{"compound": "bixbyite In₂O₃", "space_group": "No. 206", "system": "N–Zr defect pair (N(O)–Zr(In)), charge 0, on the In site with 6 O at 2.13 to 2.23 Å, atom: In with 1 N at 2.13 Å and 5 O at 2.16 to 2.26 Å, 2.1 Å from the defect", "method": "PBEsol ΔSCF on r2SCAN geometries", "remark": "such values missed their lab check, which had only other elements", "indium 3d core-electron binding energy minus its value at the same site in the defect-free lattice [eV]": -0.25, "ΔEB(In 3d) relative to the perfect-crystal In site average [eV]": -0.24}
{"compound": "amorphous gallium zinc oxide with an atomic Ga:Zn ratio of 1:1", "system": "H atom (neighbours Zn at 1.68 Å (which has 3 O), Ga at 2.08 Å (4 O); nearest O at 2.41 and 2.53 Å; H at 1.52 Å) with the most spin in its sphere at an O vacancy holding two H (charge +1; as two H on metals; the missing O was bonded to 2 Ga and 1 Zn; nearest metals Ga at 2.0 Å, Zn at 2.0 Å, Ga at 2.4 Å, Zn at 3.1 Å and Ga at 3.2 Å)", "method": "HSE06 on r2SCAN geometries", "remark": "a learned potential made the glass; the structure isn't a minimum in HSE06; this form is never the stable one in HSE06", "¹H isotropic hyperfine coupling constant [MHz]": 621, "¹H hyperfine coupling tensor principal component (smallest in magnitude) [MHz]": 617, "¹H A-tensor principal value (middle by absolute value) [MHz]": 621, "¹H A-tensor principal value (largest by absolute value) [MHz]": 624}
{"compound": "an extra N atom in amorphous TiSi", "system": "in one cell, at the most stable site, with nearby atoms Si 1.84, Ti 2.01, Ti 2.05, Ti 2.13, Ti 2.18, Ti 2.51 Å away", "method": "r2SCAN meta-GGA", "remark": "a learned potential made the glass", "ν_min of the three N modes (host fixed) [1/cm]": 331, "middle of the three N normal-mode frequencies in a rigid host [1/cm]": 550, "highest of the three N vibrational frequencies with host atoms fixed [1/cm]": 581}
{"compound": "(010) surface of β-Ga₂O₃, hydroxylated with 5.8 terminal and 5.8 bridging OH groups per nm², following adsorption of 2.9 HCl per nm²", "system": "surface unit cell of 1.37 nm²", "method": "r2SCAN+rVV10", "mean QTAIM (Bader) atomic charge of added H bonded to 1 O [e]": 0.64, "r(H-O), average bond length for added H atoms bonded to 1 O [Å]": 1.001}